Ta₃Ni₇(10-1) surface (P-1, No. 2), no spin by r2SCAN → work function 4.65 eV